DFT results

PBEsol gives the (10$\bar{1}$0) wurtzite MgS surface in P6$_{3}$mc (3.5 Å film) an ionization potential (IP) of 6.40 eV.
PBE0@PBE gives a two-dimensional crystal of Hf$_{2}$Se$_{3}$S in Cm (3 layers) an ionization potential (IP) of 6.37 eV.
PBEsol+D3 gives the (11$\bar{2}$0) ZnCdMg$_{2}$O$_{4}$ surface in P3m1 (8.4 Å film) an ionization potential (IP) of 5.41 eV.
LAK gives the (110) NbP surface in I4$_{1}$md (5.9 Å film) an ionization potential (IP) of 3.83 eV.
In the lab, In2O3 (Ia-3) shows an ionisation energy of 8.15 eV. PBE+D4 predicts that the (110) In$_{2}$O$_{3}$ surface in C2/m (12.7 Å film) has an ionization potential (IP) of 5.95 eV.
PBEsol predicts that the (100) monoclinic GaInO$_{3}$ surface in C2/m (12.7 Å film) has an ionization potential (IP) of 6.74 eV.
HSE06@PBE predicts that a sheet of WMoSe4 in Cc (2 layers) (remark: doubtful) has an ionization potential (IP) of 5.17 eV.
PBE gives the (111) K$_{2}$S surface in Fm$\bar{3}$m (4.3 Å film) an ionization potential (IP) of 3.12 eV.
HSE06@PBE predicts that Cl-site Br in a sheet of ZrNCl (1 in 8) (remark: doubtful) has an ionization potential (IP) of 7.06 eV.
r2SCAN gives the (100) GaInS$_{2}$ surface in Pmn2$_{1}$ (3.8 Å film) an ionization potential (IP) of 6.17 eV.
PBEsol predicts that the (100) TiGeO$_{4}$ surface in Cmmm (9.6 Å film) has an ionization potential (IP) of 7.48 eV.
RPBE predicts that the (100) monoclinic Ga$_{2}$O$_{3}$ surface (11.9 Å film) has an ionization potential (IP) of 6.85 eV.
PBEsol gives a (110) film of MgO (about 7 Å thick) an ionization potential (IP) of 4.64 eV.
PBE predicts that a sheet of CdMnBr3Cl has an ionization potential (IP) of 5.96 eV.
r2SCAN gives the (110) LiNaCl$_{2}$ surface in P4/mmm (10.7 Å film) an ionization potential (IP) of 7.08 eV.
PBE predicts that the (10$\bar{1}$0) CoF$_{3}$ surface in R$\bar{3}$c (4.4 Å film) (remark: not the ground state) has an ionization potential (IP) of 8.27 eV.